Relaxed structures from a DFT study of a free-standing (112) film of 6 cation layers cut from anatase (I41/amd) TiO2; with 4 H2O taken up on each face per 29 Å² cell

They can include metastable forms, forms that only their symmetry keeps from distorting, and reference structures, such as a clean host or a free molecule. Many lattices were held, and may come from another functional. Learned potentials proposed many of the starting structures, and made any amorphous part.

A film (16 H, 32 O and 12 Ti atoms), relaxed in r2SCAN+rVV10:
60
Lattice="5.3382 0 0 0 5.4615 0 0 0 33.8" pbc="T T F"
H 0.851 2.509 7.005
H 4.091 1.037 7.351
O 0.76 1.665 7.459
O 3.364 0.457 7.628
H 2.523 0.954 7.573
H 0.539 1.912 8.397
H 3.741 5.372 9.035
O 0.023 2.316 9.941
H 5.321 3.282 9.894
O 4.024 4.988 9.93
H 4.951 5.263 10.122
H 3.645 2.357 10.176
O 2.728 2.678 10.376
O 1.294 5.438 10.371
Ti 1.302 1.599 11.238
Ti 2.576 4.425 11.344
O 2.657 0.691 12.303
O 1.337 3.443 12.275
O 5.327 1.388 12.625
O 4.046 4.14 12.596
Ti 4.006 0.38 13.61
Ti 5.327 3.114 13.617
O 3.998 2.117 14.572
O 0.004 4.835 14.585
O 2.684 0.064 14.985
O 1.331 2.796 14.974
Ti 2.664 1.795 15.942
Ti 1.337 4.527 15.943
O 1.342 0.794 16.916
O 2.665 3.522 16.915
O 4.012 1.499 17.294
O 5.337 4.23 17.299
Ti 5.333 0.493 18.269
Ti 4 3.226 18.268
O 0.018 2.232 19.221
O 3.987 4.963 19.222
O 1.325 0.175 19.649
O 2.677 2.913 19.637
Ti 1.306 1.91 20.614
Ti 2.661 4.626 20.594
O 2.608 0.893 21.634
O 1.409 3.606 21.636
O 5.283 1.633 21.893
O 4.053 4.361 21.896
Ti 5.244 3.345 22.854
Ti 3.903 0.695 22.984
O 3.993 2.371 23.862
O 0.069 5.102 23.867
H 1.025 5.363 23.992
O 2.703 0.001 24.246
H 2.31 2.691 24.177
O 1.331 2.731 24.284
H 1.04 2.344 25.139
H 3.004 5.148 25.118
H 4.483 2.066 25.585
H 4.934 4.77 25.568
O 5.087 2.024 26.354
O 4.429 4.784 26.407
H 4.953 1.126 26.708
H 4.589 3.909 26.795

A film (16 H, 32 O and 12 Ti atoms), relaxed in r2SCAN+rVV10:
60
Lattice="5.3382 0 0 0 5.4615 0 0 0 33.7" pbc="T T F"
H 2.083 1.107 7.013
H 1.719 3.891 7.1
O 2.243 0.232 7.401
O 1.585 2.992 7.454
H 1.738 0.248 8.241
H 2.189 2.951 8.224
H 0.294 2.675 8.668
H 3.667 5.333 8.689
O 0.003 2.29 9.525
H 4.362 2.33 9.631
O 3.968 5.021 9.562
H 0.309 5.12 9.818
O 2.678 2.651 9.947
O 1.265 5.381 9.942
Ti 2.769 4.328 10.825
Ti 1.428 1.677 10.955
O 2.619 0.662 11.912
O 1.391 3.389 11.917
O 5.263 1.419 12.173
O 4.065 4.13 12.176
Ti 4.012 0.398 13.215
Ti 0.03 3.115 13.196
O 3.998 2.111 14.173
O 0.012 4.85 14.159
O 2.685 0.064 14.585
O 1.316 2.791 14.591
Ti 2.674 1.801 15.54
Ti 1.341 4.533 15.541
O 1.346 0.794 16.518
O 2.669 3.529 16.51
O 4.012 1.502 16.897
O 5.333 4.238 16.889
Ti 0.001 0.502 17.866
Ti 4.012 3.232 17.866
O 0.022 2.235 18.823
O 4.003 4.962 18.832
O 1.331 0.177 19.24
O 2.678 2.922 19.224
Ti 1.344 1.914 20.201
Ti 2.663 4.643 20.19
O 2.661 0.906 21.188
O 1.39 3.614 21.219
O 5.331 1.605 21.505
O 4.023 4.323 21.52
Ti 5.247 3.338 22.454
Ti 3.975 0.702 22.573
O 3.951 2.335 23.422
O 0.071 5.076 23.434
H 1.001 5.378 23.616
H 2.283 2.487 23.741
O 1.336 2.725 23.886
O 2.707 5.441 23.869
H 2.76 4.485 24.005
H 1.026 2.447 24.794
H 3.136 0.627 25.424
O 3.359 0.994 26.311
H 4.89 1.735 26.294
O 0.453 2.158 26.299
H 2.534 1.395 26.613
H 0.308 3.027 26.687
